compound	symmetry	system	functional	result
(10-10) Ti5In surface	P-62m, no. 189	film thickness 4.4 Å	r2SCAN meta-GGA	workfunction 3.44 eV
(100) La2Ir2Pt2P3 surface	I-4m2, no. 119	film thickness 6.1 Å	HSE06 hybrid DFT	calculated E_g 0.00 eV